Simulation summary

With PBEsol, we obtain for the C_N defect in gallium nitride GaN in Cmc21 (+1.5% (11-20) epitaxial strain, dopant fraction 1/16) (remark: doubtful) a net spin magnetization integrated over the cell of 0.082 μ_B and a largest atomic spin magnetic moment of 0.009 μ_B. With LDA, we obtain for a neutral C vacancy (site 1 of 8) in SiC4 in R3m (40-atom cell) (remark: doubtful) a net spin magnetization integrated over the cell of 0.125 μ_B and a largest atomic spin magnetic moment of 0.030 μ_B. Calculations on the V_Si^{0} defect (site 4 of 6) in SiGe in P1 (24-atom supercell) with LDA yield a net spin magnetization integrated over the cell of 0.020 μ_B and a largest atomic spin magnetic moment of 0.007 μ_B. Calculations on the Sb_Te defect in Zn6S4SeTe in P3m1 (1 in every 4 substituted) with PBEsol (remark: doubtful: the moment doesn't fit the electron count, so bands are partly filled on this k-mesh) yield a net spin magnetization integrated over the cell of 0.556 μ_B and a largest atomic spin magnetic moment of 0.115 μ_B. Calculations on the Li_i^{0} defect in rutile-type CoF2 (-1.6% biaxial strain in the (001) plane, 24-atom supercell) with PBEsol yield a net spin magnetization integrated over the cell of 23 μ_B and a largest atomic spin magnetic moment of 2.450 μ_B. Calculations on C substituting for N (next to 1 Nb and 1 Ta) in Ta3NbN4O4 in Cm (25% C) with r2SCAN yield a net spin magnetization integrated over the cell of 1 μ_B and a largest atomic spin magnetic moment of 0.369 μ_B. With HSE06, we obtain for the Au_Cd defect (site 2 of 2) in cadmium magnesium zinc telluride Cd2MgZnTe4 in I-4 (1 in every 8 substituted) (remark: doubtful) a net spin magnetization integrated over the cell of 1 μ_B. With LDA, we obtain for the Bi_Te defect in Cd2SeTe in P3m1 (1 in every 9 substituted) (remark: doubtful) a net spin magnetization integrated over the cell of 0.026 μ_B and a largest atomic spin magnetic moment of 0.004 μ_B. With r2SCAN, we obtain for the V_Y^{0} defect in M'-type YTaO4 (24-atom supercell) a net spin magnetization integrated over the cell of 3 μ_B and a largest atomic spin magnetic moment of 0.469 μ_B. With PBEsol, we obtain for As substituting for Se in Tl3VSe4 in I-43m (6.25% As) a net spin magnetization integrated over the cell of 1.002 μ_B and a largest atomic spin magnetic moment of 0.170 μ_B. Calculations on C substituting for N (site 2 of 4) in Si2GeN4 in P21/m (1 in 16) with MS2 yield a net spin magnetization integrated over the cell of 1 μ_B and a largest atomic spin magnetic moment of 0.364 μ_B. Calculations on the V_Cr^{0} defect in 2H-CrSe2 (+1% biaxial strain in the (0001) plane, 24-atom supercell) with r2SCAN (remark: doubtful: the moment doesn't fit the electron count, so bands are partly filled on this k-mesh) yield a net spin magnetization integrated over the cell of 7.787 μ_B and a largest atomic spin magnetic moment of 2.224 μ_B. With LDA, we obtain for the P_Ti^{0} defect in a sheet of TiPBr (36-atom supercell) (remark: doubtful) a net spin magnetization integrated over the cell of 0.499 μ_B and a largest atomic spin magnetic moment of 0.048 μ_B. With PBE, we obtain for the P_O defect (site 2 of 3) in CO2 in Ima2 (12.5% P-doped) a net spin magnetization integrated over the cell of 1 μ_B and a largest atomic spin magnetic moment of 0.281 μ_B. Calculations on the Sb_Te defect (next to 1 Al and 3 Cr) in copper chromium aluminum telluride CuCr4AlTe8 in I-4m2 (1 in every 16 substituted) with PBE (remark: doubtful: the moment doesn't fit the electron count, so bands are partly filled on this k-mesh) yield a net spin magnetization integrated over the cell of 23.34 μ_B and a largest atomic spin magnetic moment of 2.971 μ_B. With vdW-DF-C09, we obtain for the V_Ge^{0} defect in Ge2N2O in Cmc21 (30-atom supercell) a net spin magnetization integrated over the cell of 4 μ_B and a largest atomic spin magnetic moment of 0.903 μ_B. With PBEsol, we obtain for a neutral Al vacancy in kalsilite (KAlSiO4) in P63 (42-atom cell) a net spin magnetization integrated over the cell of 3 μ_B and a largest atomic spin magnetic moment of 0.457 μ_B. With PBEsol, we obtain for the La_Ba defect in fluorite-type BaF2 (1 in every 8 substituted) (remark: doubtful) a net spin magnetization integrated over the cell of 0.111 μ_B and a largest atomic spin magnetic moment of 0.002 μ_B. Calculations on the V_P^{0} defect (site 5 of 6) in indium aluminum phosphide InAl5P6 in P3m1 (48-atom supercell) with RPBE (remark: doubtful: the moment doesn't fit the electron count, so bands are partly filled on this k-mesh) yield a net spin magnetization integrated over the cell of 0.560 μ_B and a largest atomic spin magnetic moment of 0.037 μ_B. With PBE, we obtain for the Br_i^{0} defect in rubidium bromide RbBr in P4/mmm (+1% biaxial strain in the (001) plane, 32-atom supercell) a net spin magnetization integrated over the cell of 1 μ_B and a largest atomic spin magnetic moment of 0.413 μ_B. Calculations on the Cd_In defect in indium aluminum nitride InAlN2 in P3m1 ((0001) biaxial strain ε_∥ = +1.5% (ordered-cell indexing), 1 of 9 sublattice sites) with PBE (remark: doubtful: the moment doesn't fit the electron count, so bands are partly filled on this k-mesh) yield a net spin magnetization integrated over the cell of 0.798 μ_B and a largest atomic spin magnetic moment of 0.118 μ_B. Calculations on the V_In^{0} defect (site 2 of 3) in indium gallium selenide In3GaSe4 in P3m1 (32-atom supercell) with PBE+D3(BJ) (remark: doubtful) yield a net spin magnetization integrated over the cell of 0.333 μ_B and a largest atomic spin magnetic moment of 0.057 μ_B. Calculations on the Si_Sb defect in a sheet of BiSbTe3 (25% Si-doped, at an in-plane biaxial strain of +0.8%) with HSE06 (remark: doubtful) yield a net spin magnetization integrated over the cell of 0.500 μ_B and a largest atomic spin magnetic moment of 0.075 μ_B. Calculations on the V_N^{0} defect (site 2 of 4) in indium aluminum nitride InAl3N4 in P3m1 (32-atom supercell) with PBE+D3(BJ) (remark: doubtful: the moment doesn't fit the electron count, so bands are partly filled on this k-mesh) yield a net spin magnetization integrated over the cell of 0.515 μ_B and a largest atomic spin magnetic moment of 0.129 μ_B.